With PBEsol at r²SCAN's lattice, we obtain for the Be-H pair (Be_Ga–H_i) in CuAu-I ordered As2GaIn [#115] (In and Ga in alternate (001) planes (the real alloy is mostly random), charge 0, Cs symmetry, local vibrational mode: the highest of 6, mainly a stretch of As-H) (remark: the cell may be too small) a harmonic frequency calculated in the 64-atom host supercell with one k-point of 1884 cm^-1.
With r²SCAN, we obtain for a S substitutional on N (S_N) in GaN (charge +1, C3v symmetry, local vibrational mode: the highest of 2, in a phonon gap) (remark: its lab check passed, but had no case like this) a harmonic frequency of 405 cm^-1 and a harmonic frequency with ³⁴S substituted for the defect's ³²S of 396 cm^-1.
Calculations on the Ga-P pair (Ga_Si–P_C) in 4H-CSi (4H polytype, charge 0, Cs symmetry, local vibrational mode: the only one, in a phonon gap) with RPBE at r²SCAN's lattice (remark: its lab check passed, but had no case like this) yield a harmonic frequency of 633 cm^-1.
With r²SCAN, we obtain for Mg on Al's site next to Si on Al's site in rhombohedral LaAlO3 [R-3c] (charge 0, C1 symmetry, local vibrational mode: the only one, mostly of atoms other than the defect's Si) (remark: its lab check passed, but had no case like this; may lie within the host's longitudinal optical band) a harmonic frequency of 783 cm^-1, a harmonic frequency with the defect's ²⁸Si replaced by ³⁰Si of 781 cm^-1 and a harmonic wavenumber after ¹⁶O → ¹⁸O isotopic substitution of one oxygen atom 1.75 Å from the defect's silicon of 776 cm^-1.
Calculations on the band of the C-C stretch of CH bonded to two C and Ru (mixed with the bend of CH bonded to two C and Ru; the lower in wavenumber of 2 such; 2 modes per cell) at the reacting site before the step O-Ru(EtCp)* + N2H4 → O-Ru(NHNH2)* + EtCpH (earlier: Ru(EtCp)(dmpd) binds at O-H and loses dmpd as Hdmpd; dmpd = 2,4-dimethylpentadienyl) on α-cristobalite SiO2(101) with 4.9 single silanols per nm² (1.6 nm² cell) with rev-vdW-DF2 (remark: such values missed their lab check in r2SCAN+rVV10) yield an intensity-weighted band centre (harmonic) of 1350 cm^-1.
With r²SCAN+rVV10, we obtain for the band of the Hf-Cl stretch of Cl bonded to Hf (3 modes per cell) at the reacting site before the step O-H* + O-HfCl3* → (O)2HfCl2* + HCl (earlier: HfCl4 binds at O-H and loses Cl as HCl) on Si(100)-(2×1), with one OH and one H on each dimer, and every OH on the same side of the row (1.2 nm² cell) an intensity-weighted band centre (harmonic) of 365 cm^-1 and a harmonic frequency with H replaced by D of 364 cm^-1.
Calculations on the band of the antisymmetric Ru-C stretch of CH2 bonded to C and Ru (mixed with the skeletal bend at C bonded to three C and Ru; torsion of CH3 bonded to C; 2 modes per cell) at the reacting site after the step Ru(dmbd)(CO)3 → Ru(dmbd)(CO)2* + CO* (dmbd = 2,3-dimethylbutadiene) on bare W(110) (1.1 nm² cell) with r²SCAN+rVV10 (remark: such values missed their lab check in r2SCAN+rVV10; the product may have lower forms) yield an intensity-weighted band centre (harmonic) of 331 cm^-1 and a harmonic frequency with H replaced by D of 297 cm^-1.
With PBEsol, we obtain for the band of the Si-O stretch of OH bonded to Si (mixed with the motion of the slab's own bonds; bend of OH bonded to Si; 2 modes per cell) at the reacting site after the step O-H* + HfCl4 → O-HfCl3* + HCl on Si0.5Ge0.5(100) with each dimer bearing OH at its Si end and H at its Ge end, on alternating sides from dimer to dimer along the row (in-plane cell area of 1.2 nm²) (remark: one random arrangement of the alloy; the product may have lower forms) an intensity-weighted band centre (harmonic) of 872 cm^-1.